At the DFT (PBE) level, Ni4SiGeO8 (F-43m) ((001) biaxial strain, ε∥ = -4.5%, ε⊥ = 0) (remark: doubtful) shows an electron effective mass m* of 0.85 m_0.
According to SevenNet-0 (machine-learned potential), cubic GaAs (under uniaxial strain of +3% in the [110] direction, other dimensions fixed) has an E(ε) − E(0) of 6.166 meV atom⁻¹ and a uniaxial normal stress (compression negative) of 2.698 GPa.